{"formula": "Hf4InGaC2", "sg": "P-6m2", "xc": "r2SCAN", "interband ε2 averaged over 800–2500 nm": 20}
{"formula": "tetragonal Y2Sc2CBi2", "sg": "I4/mmm", "xc": "r2SCAN", "interband ε2 averaged over 800–2500 nm": 18}